Within HSE, K2NiF4-type dicalcium silicate is found to have a calculated minimum direct band gap of 6.970 eV.
Within HISS+SOC, rhombohedral ZnAl2GeO6 [No. 146] is found to have a calculated minimum direct band gap of 7.033 eV.
TiSi3C4 [P3m1] (+2.4% uniaxial strain along [1-100]) was studied in GGA-PBEsol, where its calculated minimum direct band gap equals 1.378 eV.
monoclinic Sc2Au2SeS3 [No. 8] was studied in GGA-PBEsol, where its calculated minimum direct band gap equals 1.200 eV.